Calculated properties

r²SCAN+rVV10 with HSE06 band edges predicts that interstitial H in MgSnSb2 (I-42d) (in the growth that favours it most) (remark: further charges may be stable) has a formation energy with Fermi level in mid gap of 1.60 eV.

r²SCAN with HSE06 band edges predicts that a H(i) center in YWB4 (No. 55) (in the growth that favours it most) has a formation energy with Fermi level at valence band top (charge +1) of 1.36 eV and a formation energy with Fermi level at valence band top (charge 0) of 1.78 eV.